compound	symmetry	case	method	remark	result
first transition state (TS1) along the pathway by which HF breaks the Sn–O bond of Sn(OH)3-OSn(OH)3 (a cluster representing SnO2) in water	-	1 further explicit water, etchant at 1 mol/L, a path on which the metal first binds the new group; at this point: Sn-F forms and H transfer	ωB97M-V/SMD//B3LYP-D4	-	Wiberg index of the scissile Sn–O bond to the leaving group 0.52; IAO net charge q(Sn) of the central atom 2.03 e; IAO charge on the leaving O -0.85 e; WBI of the forming Sn–F bond 0.06
oxygen vacancy located in the (100) 180° domain wall of tetragonal BaTiO3	-	SrTiO3-clamped a and b axes, net charge +2 on the defect, crystal coordinates (0, 0.5, 0.5) in the non-polar parent cell, defect density on the wall 1 per 65 Å²	r2SCAN on r2SCAN+rVV10 geometries	not checked against measurements; uncorrected for its images' field, which can attract the wall	defect–domain-wall binding energy (positive = attractive) 0.041 eV; absolute value of the defect energy difference between the two domains 0.000 eV
free-standing (011) slab of monoclinic (P21/c) HfO2 with 8 cation layers	-	adsorbate density 1 NH3/37 Å² on each face	r2SCAN+rVV10	not checked against measurements	relative change in interlayer spacing from the bulk value for cation layers 1 and 2 (layer 1 at the surface, mean of the two faces) -8.3 %; relative change in interlayer spacing from the bulk value for cation layers 2 and 3 (layer 1 at the surface, mean of the two faces) 2.8 %; relative change in interlayer spacing from the bulk value for cation layers 3 and 4 (layer 1 at the surface, mean of the two faces) -1.4 %; relative change in interlayer spacing from the bulk value for cation layers 4 and 5 (layer 1 at the surface, mean of the two faces) 0.9 %
a bilayer of α-In2Se3 (fourfold side down) on α-In2Se3 (fourfold side up) midway between AcBbA BcCaB and AcBbA CaAbC stacking	-	at -1% biaxial strain, sites lettered from the bottom, anions in capitals	optB86b-vdW	not checked against measurements; a layer's own planes slip at some shifts, so it may keep its form only by symmetry; sensitive to the choice of valence shells	interlayer sliding energy measured from the AcBbA BcCaB registry 19.45 meV per unit cell; interlayer spacing d (between the facing atomic planes) 3.187 Å
cubic SiC (3C, F-43m) with 3.12% of the silicon atoms replaced by boron (1.5×10²¹ cm⁻³)	-	neutral dopants in a periodic supercell, undoped r2SCAN lattice parameters, without SOC	HSE06 on r2SCAN geometries	not checked against measurements	valence-band shift ΔE_v relative to the undoped crystal, aligned at the host cores 0.194 eV; VBM spectral weight 98 %; atom-projected weight of B at the valence band edge E_V 1.5 %; dopant-induced CB edge shift (host-core reference) 0.136 eV; conduction-band-edge spectral weight after doping 100 %; atom-projected weight of B at the conduction band edge E_C 0.4 %
Si(100)-(2×1), with one H on each dimer atom	-	reaction Si-H* + Zr(NMe2)4 → Si-Zr(NMe2)3* + HNMe2 (ligand exchange on a hydrogen-ended surface), 1.18 nm² cell	ωB97M-V//r2SCAN+rVV10	not checked against measurements	precursor-state adsorption energy before reaction (negative = bound) -0.80 eV; reaction energy after desorption of the gaseous product, relative to the separated reactants -0.31 eV; reaction energy from separated reactants to adsorbed products, before desorption -0.85 eV; energy cost of desorbing the gaseous product from the surface 0.54 eV
Al7BN8	Cm	Ta on B's site, an ordered alloy	r²SCAN	-	nearest-neighbor Ta-N distance (charge state -1) 2.14 Å; Ta dopant offset from the lattice site at q = -1 0.34 Å
Te-doped Ge (Fd-3m, 6.8×10²⁰ cm⁻³, 1.56 at.% substitutional Te)	-	periodic neutral impurities, r2SCAN lattice of the undoped host, spin-orbit coupling neglected, conduction band minimum taken at the L point	LAK on r2SCAN geometries	the same calculation in HSE06 missed its lab check	calculated change in E_g on adding as many electrons to the undoped host in jellium -0.013 eV
quartz (O2Si)	P3221	(V_{O} + Sn_{Si}) complex, charge -1, spin 1/2, about C1 symmetry, nucleus: Si with 3 O at 1.63 to 1.64 Å, 2.7 Å from the atom with the most spin	PBEsol on HSE06 geometries	-	Voronoi atomic spin population ρ 0.299 electrons
Cl⁻ formation from gas-phase CoFCl⁻ by neutral loss of CoF	-	-	ωB97M-V//ωB97X-D3(BJ)	not checked against measurements; a ground state's spin is unsure; spin-contaminated	fragmentation energy at 0 K 2.98 eV
the aqueous equilibrium [HfF2(OH)2(H2O)2] ⇌ [HfF2(OH)3(H2O)]⁻ + H⁺	-	-	PBE0-D3(BJ)/SMD//B3LYP-D4 with 12 explicit outer waters	the same calculation in ωB97M-V/SMD missed its lab check; the method's mean absolute error on like measurements is 2.2 log units	pK_a at 25 °C 3.2
gas-phase electron-impact dissociative ionization e + Pt(CO)2(PH3) → Pt(CO)(PH3)⁺ + CO + 2e	-	-	ωB97M-V//ωB97X-D3(BJ)	not checked against measurements	thermochemical threshold at 0 K 8.69 eV